1. single Cu adatom on clean GaN(10-10): transition-state theory on HSE06//r2SCAN+rVV10 with r2SCAN+rVV10's prefactor (remark: the same calculation in r2SCAN+rVV10 missed its lab check on barriers) Γ_hop per path in the second easiest direction at 25 °C 3.4e-06 s⁻¹, Γ_hop per path in the second easiest direction at 100 °C 0.018 s⁻¹, Γ_hop per path in the second easiest direction at 250 °C 340 s⁻¹, Γ_hop per path in the second easiest direction at 400 °C 78000 s⁻¹